| Crystal | Symmetry | System | Functional | Result |
|---|---|---|---|---|
| GeSiN₂O | Cc | -1.5% biaxial strain in the (010) plane | PET-OMAD-S (machine-learned potential) | strain energy 4.562 meV atom⁻¹; mean in-plane stress (negative in compression) -3.797 GPa |
| AlGaTi₂ | P4/mmm | +4.5% uniaxial strain along [110], other dimensions held | MACE-MPA-0 (machine-learned potential) | strain energy 16.79 meV atom⁻¹; uniaxial stress σ (positive in tension) 7.157 GPa |